DFT results

Os on In's site in bixbyite In2O3 (Ia-3) (charge +3, spin 1, on the In site with 6 O at a mean 2.19 Å, about C2 symmetry, nucleus: In with 6 O at 2.10 to 2.34 Å, 3.41 Å from the atom with the most spin, mean of 2 alike) was studied in DD-PBE0 on HSE06 geometries, where its ¹¹⁵In nuclear quadrupole coupling constant equals 187 MHz and its Voronoi spin population of the atom equals 0.009 electrons.